Computed values

[r2SCAN+rVV10] Sr(Hf) substitutional point defect at the 180° domain wall with (010) wall plane in FE orthorhombic Pca2_1 HfO2, no sign change of the tetragonal X2⁻ mode, polar layers in register, net charge -2, defect at fractional position (0, 0, 0) of the nonpolar parent, wall area 53 Å² per defect (remark: not checked against measurements; the wall slides freely from some places; uncorrected for its images' field, which can attract the wall): binding energy of the defect to the domain wall, positive for attraction = 0.201 eV
[LDA on r2SCAN+rVV10 geometries] Al_Hf–V_O pair at the 180° domain wall lying in the (100) plane of the polar o-phase (Pca2₁) of Hf0.5Zr0.5O2, tetragonal mode changes sign, polar-layer registry maintained, [001] cation ordering in alternating layers, defect charge +1, coordinates (0, 0, 0) and (0.25, -0.25, 0.25) referred to the paraelectric parent cell, 3-fold coordinated oxygen position, one complex in 51 Å² of wall (remark: not checked against measurements; the defect changes its form as the wall passes; a layer can be half reversed, so the wall's places are only nominal; the wall doesn't stay at some places; the wall slides freely from some places; uncorrected for its images' field, which can attract the wall): binding energy of the defect to the domain wall, positive for attraction = 0.929 eV
[PBEsol on r2SCAN+rVV10 geometries] H_N substitutional defect at the 180° DW on (11-20) in wz-AlN, wall: armchair IDB, defect charge: +2, wall area per defect: 107 Å² (remark: not checked against measurements; uncorrected for its images' field, which can attract the wall): binding energy of the defect to the domain wall, positive for attraction = 0.372 eV, absolute domain-to-domain energy difference of the defect = 0.000 eV
[HSE06 on r2SCAN+rVV10 geometries] vacant O site at the 180° domain wall lying in the (010) plane of the polar o-phase (Pca2₁) of Hf0.5Zr0.5O2, DW with tetragonal motif retained and polar layers lined up, [001] layered cation order, net defect charge +2 e, frac. coords (0.25, 0.25, 0.25) in the nonpolar parent, O site (CN 4), 53 Å² of DW per defect (remark: not checked against measurements; the wall slides freely from some places; uncorrected for its images' field, which can attract the wall): binding energy of the defect to the domain wall, positive for attraction = 0.687 eV
[HSE06 on r2SCAN+rVV10 geometries] substitutional Sn on the Ti site at the (101)-oriented head-to-tail 90° domain wall of tetragonal PbTiO3, q = 0, defect at (x, y, z) = (0.5, 0.5, 0.5) in the nonpolar parent cell, 1 defect/89 Å² of DW (remark: not checked against measurements): binding energy of the defect to the domain wall, positive for attraction = 0.171 eV, absolute domain-to-domain energy difference of the defect = 0.001 eV
[HSE06 on r2SCAN+rVV10 geometries] C_N substitutional defect at the 180° DW on (21-30) in wz-AlN, IDB* inversion boundary, one kink per 2½ unit cells, kink-migration step, biaxial strain of +4% ⊥ P, defect charge q = -1, one defect per 83 Å² of boundary (remark: not checked against measurements; uncorrected for its images' field, which can attract the wall): binding energy of the defect to the domain wall, positive for attraction = 0.051 eV, absolute domain-to-domain energy difference of the defect = 0.000 eV
[r2SCAN on r2SCAN+rVV10 geometries] a vacancy of O at the 180° domain wall on (010) in polar orthorhombic (Pca21) HfO2, with the tetragonal pattern kept and the polar layers in register, at -1% biaxial strain across the polar axis, charge +2, defect at (0.25, 0.75, 0.25) of the non-polar parent's cell, 3-fold O site, one defect per 53 Å² of wall (remark: not checked against measurements; the wall slides freely from some places; the wall is held partway through a step, so it depends on the defects' spacing; uncorrected for its images' field, which can attract the wall): binding energy of the defect to the domain wall, positive for attraction = 0.571 eV
[r2SCAN on r2SCAN+rVV10 geometries] Si in place of Hf at the 180° domain wall on (010) in polar orthorhombic (Pca21) Hf0.5Zr0.5O2, with the tetragonal pattern kept and the polar layers in register, cations ordered in planes that alternate along c, charge 0, defect at (0, 0, 0) of the non-polar parent's cell, one defect per 53 Å² of wall (remark: not checked against measurements; the defect partly reverses its neighbours): binding energy of the defect to the domain wall, positive for attraction = 0.888 eV, absolute domain-to-domain energy difference of the defect = 0.001 eV
[HSE06 on r2SCAN+rVV10 geometries] Si in place of Zr at the 180° domain wall on (010) in polar orthorhombic (Pca21) ZrO2, with the tetragonal pattern reversed and the polar layers in register, which is locally Pbca, charge 0, defect at (0, 0, 0) of the non-polar parent's cell, one defect per 54 Å² of wall (remark: not checked against measurements): binding energy of the defect to the domain wall, positive for attraction = 0.012 eV, absolute domain-to-domain energy difference of the defect = 0.000 eV
[HSE06 on r2SCAN+rVV10 geometries] Zr_Ga substitutional defect at the 180° DW on (10-10) in wz-GaN, zigzag inversion domain boundary (IDB*), charge state q = +1, one defect per 99 Å² of wall (remark: not checked against measurements; uncorrected for its images' field, which can attract the wall): binding energy of the defect to the domain wall, positive for attraction = 0.075 eV, absolute domain-to-domain energy difference of the defect = 0.000 eV
[r2SCAN+rVV10] N(O) substitutional point defect at the 180° domain wall with (100) wall plane in FE orthorhombic Pca2_1 Hf0.5Zr0.5O2, DW with tetragonal motif retained and polar layers lined up, [001] layered cation order, net defect charge -1 e, frac. coords (0.25, 0.75, 0.25) in the nonpolar parent, O site (CN 3), 51 Å² of DW per defect (remark: not checked against measurements; the fixed cell favours places midway through a step; uncorrected for its images' field, which can attract the wall): binding energy of the defect to the domain wall, positive for attraction = -0.056 eV
[PBEsol on r2SCAN+rVV10 geometries] Y_Hf–V_O pair at the 180° domain wall lying in the (100) plane of the polar o-phase (Pca2₁) of HfO2, tetragonal distortion in phase across the boundary, polar layers not offset, net charge +1, pair at nonpolar parent coordinates (0, 0, 0) and (0.25, -0.25, -0.25), O site of coordination number 3, 51 Å² of boundary per pair (remark: not checked against measurements; the wall slides freely from some places; the fixed cell favours places midway through a step; the wall is held partway through a step, so it depends on the defects' spacing; uncorrected for its images' field, which can attract the wall): binding energy of the defect to the domain wall, positive for attraction = 0.414 eV